With LDA+SOC, we obtain for B2 HfRu a D(E) averaged from about 0.2 eV below to about 0.2 eV above EF of 0.249 states/eV per atom and a ⟨vF⟩ of 6.728 10⁵ m/s. Calculations on MoSSe (P-3m1, #164) (at a pressure of 2 GPa) with LDA yield a D(E) averaged from about 0.2 eV below to about 0.2 eV above EF of 0.369 states/eV per atom. With LDA, we obtain for Ni3PtSi4 (R3, #146) (+2.4% [0001] uniaxial strain, lateral dimensions fixed) a D(E) averaged from about 0.2 eV below to about 0.2 eV above EF of 0.388 states/eV per atom. Calculations on PtTe2 (P-3m1) (at 1.5 GPa) with LDA yield a D(E) averaged from about 0.2 eV below to about 0.2 eV above EF of 0.411 states/eV per atom. Calculations on MoS4V (C2/m, #12) with LDA (VWN) yield a D(E) averaged from about 0.2 eV below to about 0.2 eV above EF of 0.552 states/eV per atom. Calculations on a nanosheet of Se2V (same cell size and shape as VS2) with PBE (remark: doubtful) yield a D(E) averaged from about 0.2 eV below to about 0.2 eV above EF of 0.331 states/eV per atom and a spin polarization near the Fermi level of -2.15 %. With PBEsol, we obtain for ordered In0.5Ga0.5AlSe3 (P-3m1, #164) a D(E) averaged from about 0.2 eV below to about 0.2 eV above EF of 0.349 states/eV per atom. With PBE, we obtain for Sr2VSnS6 (P-3m1) (at 4.5 GPa) a D(E) averaged from about 0.2 eV below to about 0.2 eV above EF of 0.301 states/eV per atom, a spin polarization near the Fermi level of 90.35 % and a largest local magnetic moment (spin contribution) of 1.068 μB. Calculations on rock-salt TiN (Fm-3m) with PBEsol yield a D(E) averaged from about 0.2 eV below to about 0.2 eV above EF of 0.408 states/eV per atom, a ⟨vF⟩ of 7.229 10⁵ m/s, a Hill shear modulus of 204.2 GPa, a VRH Young's modulus of 500.7 GPa, an elastic stiffness c11 of 654.2 GPa and an elastic stiffness c12 of 129.7 GPa. As measured, it has a shear modulus of 192 GPa (cubic), a Young's modulus of 340 GPa, a C11 of 625 GPa (cubic) and a C12 of 165 GPa (cubic). With r2SCAN+D3(BJ), we obtain for BaAl4 (I4/mmm) a D(E) averaged from about 0.2 eV below to about 0.2 eV above EF of 0.244 states/eV per atom. With LAK, we obtain for B2CGeSn (Ima2, #46) (at a pressure of 9 GPa) a D(E) averaged from about 0.2 eV below to about 0.2 eV above EF of 0.142 states/eV per atom. Calculations on Hf2N5V3 (R-3m, #166) (+0.8% biaxial strain parallel to (0001)) with PBEsol yield a D(E) averaged from about 0.2 eV below to about 0.2 eV above EF of 0.697 states/eV per atom and an average of the two in-plane principal stresses (tension taken as positive) of 3.741 GPa. Calculations on CuO2Sn (P4mm, #99) (-3% [100] uniaxial strain, lateral dimensions fixed) with r2SCAN+D3(BJ) yield a D(E) averaged from about 0.2 eV below to about 0.2 eV above EF of 0.338 states/eV per atom and a ⟨vF⟩ of 4.080 10⁵ m/s. Calculations on CoCu (Cmmm) (at 20 GPa) with PBEsol yield a D(E) averaged from about 0.2 eV below to about 0.2 eV above EF of 0.946 states/eV per atom, a ⟨vF⟩ of 3.358 10⁵ m/s, a spin polarization near the Fermi level of -65.50 % and a largest local magnetic moment (spin contribution) of 1.599 μB. With AM05, we obtain for InMn3SbTi3 (Amm2, #38) (+2.4% equibiaxial strain in (001), other strain components zero) (remark: doubtful) a D(E) averaged from about 0.2 eV below to about 0.2 eV above EF of 0.907 states/eV per atom, a spin polarization near the Fermi level of -10.59 % and a largest local magnetic moment (spin contribution) of 2.571 μB. With r2SCAN, we obtain for CSi5 (I-4m2, #119) ([001] axis strained uniaxially by +1%) a D(E) averaged from about 0.2 eV below to about 0.2 eV above EF of 0.034 states/eV per atom. Calculations on Ag (Fm-3m, #225) ([110] axis strained uniaxially by -1.5%) with PBEsol yield a D(E) averaged from about 0.2 eV below to about 0.2 eV above EF of 0.262 states/eV per atom, a ⟨vF⟩ of 14.16 10⁵ m/s, a total energy per atom referenced to zero strain of 1.014 meV/atom and a uniaxial stress (+ tensile, − compressive) of -1.609 GPa. With LDA, we obtain for Zr2Ga6C (Fm-3m) a D(E) averaged from about 0.2 eV below to about 0.2 eV above EF of 0.574 states/eV per atom. With PBE, we obtain for MoP (P-6m2, #187) a D(E) averaged from about 0.2 eV below to about 0.2 eV above EF of 0.406 states/eV per atom, a ⟨vF⟩ of 6.004 10⁵ m/s, a Hill shear modulus of 135.3 GPa, a VRH Young's modulus of 336.5 GPa, an elastic stiffness c11 of 339.1 GPa and an elastic stiffness c12 of 119.4 GPa. Calculations on Cr2WMoN4 (P3m1) (-3% biaxial strain in the (0001) plane, other dimensions held) with r2SCAN yield a D(E) averaged from about 0.2 eV below to about 0.2 eV above EF of 0.469 states/eV per atom. With rev-vdW-DF2, we obtain for TaPtSe4 (P2/m) a D(E) averaged from about 0.2 eV below to about 0.2 eV above EF of 0.549 states/eV per atom. With rSCAN, we obtain for FO2V (P4/mmm, #123) a D(E) averaged from about 0.2 eV below to about 0.2 eV above EF of 0.252 states/eV per atom and a ⟨vF⟩ of 2.695 10⁵ m/s. Calculations on SSeSn (R3m, #160) with r2SCAN+rVV10 yield a D(E) averaged from about 0.2 eV below to about 0.2 eV above EF of 0.280 states/eV per atom and a ⟨vF⟩ of 5.257 10⁵ m/s. Calculations on half-Heusler LiInGe (F-43m) with PBEsol (remark: doubtful) yield a D(E) averaged from about 0.2 eV below to about 0.2 eV above EF of 0.037 states/eV per atom.